Sr on C's site in C (Fd-3m) (charge -1, 1 unpaired electron, no free-carrier scattering, 1e20 defects/cm³) was studied in r²SCAN + T-matrix and Boltzmann transport (remark: this method missed its lab check on dopants that give free carriers; leaves out scattering by the defect's spin or reorientation; its structure depends on the supercell's size), where its mean phonon scattering rate at 4 THz due solely to defect-induced IFC changes equals 15 ns⁻¹, its mean phonon scattering rate at 6 THz due solely to defect-induced IFC changes equals 440 ns⁻¹, its mean phonon scattering rate at 8 THz due solely to defect-induced IFC changes equals 290 ns⁻¹, its mean phonon scattering rate at 12 THz due solely to defect-induced IFC changes equals 190 ns⁻¹, its mean phonon scattering rate at 16 THz due solely to defect-induced IFC changes equals 170 ns⁻¹ and its mean phonon scattering rate at 24 THz due solely to defect-induced IFC changes equals 140 ns⁻¹. Within HSE06 (partly with r²SCAN force constants) + T-matrix and Boltzmann transport, B incorporated on the Si sublattice (B<sub>Si</sub>) in zinc blende GeSi (F-43m) (modeled as ordered, q = -1 defects at 1E20/cm³, no phonon scattering by electrons or holes) (remark: the same calculation in r2SCAN missed its lab check on dopants that give free carriers; the real, disordered material conducts heat much less well) is found to have a mean phonon scattering rate at 0.5 THz due solely to defect-induced IFC changes of 0.00048 ns⁻¹, a mean phonon scattering rate at 1 THz due solely to defect-induced IFC changes of 0.010 ns⁻¹, a mean phonon scattering rate at 1.5 THz due solely to defect-induced IFC changes of 0.077 ns⁻¹, a mean phonon scattering rate at 2 THz due solely to defect-induced IFC changes of 0.44 ns⁻¹, a mean phonon scattering rate at 3 THz due solely to defect-induced IFC changes of 11 ns⁻¹ and a mean phonon scattering rate at 4 THz due solely to defect-induced IFC changes of 32 ns⁻¹. Al incorporated on the Zn sublattice (Al<sub>Zn</sub>) in wurtzite zinc oxide (P6<sub>3</sub>mc) (q = +1, defect density 1×10²⁰ cm⁻³, without phonon-carrier scattering) was studied in HSE06 (partly with r²SCAN force constants) + T-matrix and Boltzmann transport (remark: the same calculation in r2SCAN missed its lab check on dopants that give free carriers; the defect's scattering is probably a little low; the longest shear waves are probably too slow), where its mean phonon scattering rate at 0.5 THz due solely to defect-induced IFC changes equals 0.013 ns⁻¹ and its mean phonon scattering rate at 1 THz due solely to defect-induced IFC changes equals 0.17 ns⁻¹. Within PBEsol (partly with r²SCAN force constants) + T-matrix and Boltzmann transport, Y incorporated on the B sublattice (Y<sub>B</sub>) in cubic boron arsenide (F-43m) (neutral, off-site Y, vacancy–interstitial-like, defect concentration 1×10²⁰ cm⁻³) (remark: the same calculation in r2SCAN missed its lab check; from a small supercell, whose images affect the defect strongly) is found to have a mean phonon scattering rate at 1.5 THz due solely to defect-induced IFC changes of 1.2 ns⁻¹, a mean phonon scattering rate at 2 THz due solely to defect-induced IFC changes of 4.9 ns⁻¹, a mean phonon scattering rate at 3 THz due solely to defect-induced IFC changes of 130 ns⁻¹, a mean phonon scattering rate at 4 THz due solely to defect-induced IFC changes of 130 ns⁻¹, a mean phonon scattering rate at 6 THz due solely to defect-induced IFC changes of 85 ns⁻¹ and a mean phonon scattering rate at 8 THz due solely to defect-induced IFC changes of 85 ns⁻¹. Na incorporated on the Ga sublattice (Na<sub>Ga</sub>) in indium gallium zinc oxide (R3m) (modeled as ordered, q = -2 defects at 1E20/cm³, no phonon scattering by electrons or holes) was studied in r²SCAN + T-matrix and Boltzmann transport (remark: this method missed its lab check on dopants that give free carriers; the defect's scattering is probably a little low; the real, disordered material conducts heat much less well), where its mean phonon scattering rate at 0.5 THz due solely to defect-induced IFC changes equals 0.024 ns⁻¹, its mean phonon scattering rate at 1 THz due solely to defect-induced IFC changes equals 0.37 ns⁻¹, its mean phonon scattering rate at 1.5 THz due solely to defect-induced IFC changes equals 1.9 ns⁻¹, its mean phonon scattering rate at 2 THz due solely to defect-induced IFC changes equals 14 ns⁻¹, its mean phonon scattering rate at 3 THz due solely to defect-induced IFC changes equals 65 ns⁻¹ and its mean phonon scattering rate at 4 THz due solely to defect-induced IFC changes equals 74 ns⁻¹. C incorporated on the Mg sublattice (C<sub>Mg</sub>) in rock salt magnesium oxide (Q = -2 e, N<sub>unpaired</sub> = 2, C shifted off the lattice site (quasi-interstitial with adjacent vacancy), free-carrier scattering omitted, N<sub>defect</sub> = 1 x 10^20 cm^-3) was studied in r²SCAN + T-matrix and Boltzmann transport (remark: this method missed its lab check on dopants that give free carriers; the defect's scattering is probably a little low; leaves out scattering by the defect's spin or reorientation), where its mean phonon scattering rate at 2 THz due solely to defect-induced IFC changes equals 48 ns⁻¹, its mean phonon scattering rate at 3 THz due solely to defect-induced IFC changes equals 310 ns⁻¹, its mean phonon scattering rate at 4 THz due solely to defect-induced IFC changes equals 220 ns⁻¹, its mean phonon scattering rate at 6 THz due solely to defect-induced IFC changes equals 280 ns⁻¹, its mean phonon scattering rate at 8 THz due solely to defect-induced IFC changes equals 250 ns⁻¹ and its mean phonon scattering rate at 12 THz due solely to defect-induced IFC changes equals 270 ns⁻¹. Within PBEsol (partly with r²SCAN force constants) + T-matrix and Boltzmann transport, Co incorporated on the Al sublattice (Co<sub>Al</sub>) in zinc blende aluminum arsenide (charge state -1, 3 unpaired electrons, free-carrier scattering neglected, defect concentration 1 × 10²⁰ cm⁻³) (remark: the same calculation in r2SCAN missed its lab check on dopants that give free carriers; the defect's scattering is probably a little low; leaves out scattering by the defect's spin or reorientation) is found to have a mean phonon scattering rate at 0.5 THz due solely to defect-induced IFC changes of 0.0047 ns⁻¹, a mean phonon scattering rate at 1 THz due solely to defect-induced IFC changes of 0.096 ns⁻¹, a mean phonon scattering rate at 1.5 THz due solely to defect-induced IFC changes of 0.64 ns⁻¹, a mean phonon scattering rate at 2 THz due solely to defect-induced IFC changes of 3.1 ns⁻¹, a mean phonon scattering rate at 3 THz due solely to defect-induced IFC changes of 14 ns⁻¹ and a mean phonon scattering rate at 4 THz due solely to defect-induced IFC changes of 22 ns⁻¹. Within HSE06 (partly with r²SCAN force constants) + T-matrix and Boltzmann transport, In incorporated on the Ga sublattice (In<sub>Ga</sub>) in beta-gallium(III) oxide (C2/m) (1 × 10²⁰ charge-neutral defects per cm³ on octahedral gallium sites) (remark: the same calculation in r2SCAN missed its lab check) is found to have a mean phonon scattering rate at 1.5 THz due solely to defect-induced IFC changes of 0.36 ns⁻¹, a mean phonon scattering rate at 2 THz due solely to defect-induced IFC changes of 1.4 ns⁻¹, a mean phonon scattering rate at 3 THz due solely to defect-induced IFC changes of 6.5 ns⁻¹, a mean phonon scattering rate at 4 THz due solely to defect-induced IFC changes of 22 ns⁻¹ and a mean phonon scattering rate at 6 THz due solely to defect-induced IFC changes of 19 ns⁻¹. Hf at a substitutional site (Hf<sub>Si</sub>) in silicon-I (neutral, Hf relaxed off-center, defect concentration 1 × 10²⁰ cm⁻³) was studied in HSE06 (partly with r²SCAN force constants) + T-matrix and Boltzmann transport (remark: the same calculation in r2SCAN missed its lab check; from a small supercell, whose images affect the defect strongly), where its mean phonon scattering rate at 1 THz due solely to defect-induced IFC changes equals 0.32 ns⁻¹, its mean phonon scattering rate at 1.5 THz due solely to defect-induced IFC changes equals 1.9 ns⁻¹, its mean phonon scattering rate at 2 THz due solely to defect-induced IFC changes equals 8.7 ns⁻¹, its mean phonon scattering rate at 3 THz due solely to defect-induced IFC changes equals 140 ns⁻¹, its mean phonon scattering rate at 4 THz due solely to defect-induced IFC changes equals 180 ns⁻¹ and its mean phonon scattering rate at 6 THz due solely to defect-induced IFC changes equals 120 ns⁻¹. As incorporated on the Hf sublattice (As<sub>Hf</sub>) in m-hafnia (q = -1, defect density 1×10²⁰ cm⁻³, without phonon-carrier scattering) was studied in r²SCAN + T-matrix and Boltzmann transport (remark: this method missed its lab check on dopants that give free carriers; the defect's scattering is probably a little low; the host's anharmonic force constants fit less well than usual), where its mean phonon scattering rate at 1.5 THz due solely to defect-induced IFC changes equals 1.6 ns⁻¹, its mean phonon scattering rate at 2 THz due solely to defect-induced IFC changes equals 7.1 ns⁻¹, its mean phonon scattering rate at 3 THz due solely to defect-induced IFC changes equals 51 ns⁻¹, its mean phonon scattering rate at 4 THz due solely to defect-induced IFC changes equals 52 ns⁻¹, its mean phonon scattering rate at 6 THz due solely to defect-induced IFC changes equals 54 ns⁻¹ and its mean phonon scattering rate at 8 THz due solely to defect-induced IFC changes equals 71 ns⁻¹. Within HSE06 (partly with r²SCAN force constants) + T-matrix and Boltzmann transport, Cu on Si's site in 4H-SiC (P63mc) (4H polytype, hexagonal (h) Si site, neutral, 3 unpaired electrons, 1e20 defects/cm³) (remark: the same calculation in r2SCAN missed its lab check; leaves out scattering by the defect's spin or reorientation; from a small supercell, whose images affect the defect strongly) is found to have a mean phonon scattering rate at 2 THz due solely to defect-induced IFC changes of 0.13 ns⁻¹, a mean phonon scattering rate at 3 THz due solely to defect-induced IFC changes of 0.70 ns⁻¹, a mean phonon scattering rate at 4 THz due solely to defect-induced IFC changes of 2.4 ns⁻¹, a mean phonon scattering rate at 6 THz due solely to defect-induced IFC changes of 24 ns⁻¹, a mean phonon scattering rate at 8 THz due solely to defect-induced IFC changes of 140 ns⁻¹ and a mean phonon scattering rate at 12 THz due solely to defect-induced IFC changes of 98 ns⁻¹. Within PBEsol (partly with r²SCAN force constants) + T-matrix and Boltzmann transport, Ta at a substitutional site (Ta<sub>Ge</sub>) in germanium-I (charge state -1, 2 unpaired electrons, free-carrier scattering neglected, defect concentration 1 × 10²⁰ cm⁻³) (remark: the same calculation in r2SCAN missed its lab check on dopants that give free carriers; leaves out scattering by the defect's spin or reorientation; from a small supercell, whose images affect the defect strongly; the host's gap nearly or wholly closes in this functional; sensitive to a small gap between the defect's levels) is found to have a mean phonon scattering rate at 0.5 THz due solely to defect-induced IFC changes of 0.15 ns⁻¹, a mean phonon scattering rate at 1 THz due solely to defect-induced IFC changes of 3.4 ns⁻¹, a mean phonon scattering rate at 1.5 THz due solely to defect-induced IFC changes of 89 ns⁻¹, a mean phonon scattering rate at 2 THz due solely to defect-induced IFC changes of 130 ns⁻¹, a mean phonon scattering rate at 3 THz due solely to defect-induced IFC changes of 70 ns⁻¹ and a mean phonon scattering rate at 4 THz due solely to defect-induced IFC changes of 6.6 ns⁻¹.